- bare TiN(100), reaction [C4H9S]* + InMe3 → Me* + [C4H9S]InMe2 (InMe3 = trimethylindium) at a full inhibitor layer of butanethiol (bound by BuSH → C4H9S* + ½ H2; 5.6 per nm²), 1.78 nm² cell, gas at 10 Pa: transition-state theory on rev-vdW-DF2//r2SCAN+rVV10 (remark: not checked against measurements; from a constrained structure, not a true saddle; the constraint may raise the top; the reference layer relaxed to a lower form; with estimated vibrations) log10 of the reactive sticking probability at 250 °C -24.0
- hydroxylated m-HfO2(-111) (2.3 terminal OH/nm², 2.3 bridging OH/nm²), reaction O-H* + Hf(NMe2)4 → O-Hf(NMe2)3* + HNMe2 (Hf(NMe2)4 = tetrakis(dimethylamido)hafnium) at a full inhibitor layer of aniline (bound by aniline + OH* → C6H6N* + H2O; 4.6 per nm²), less one molecule per cell,, 1.31 nm² supercell: ωB97M-V//r2SCAN+rVV10 (remark: not checked against measurements) E(separated products) − E(separated reactants) 1.29 eV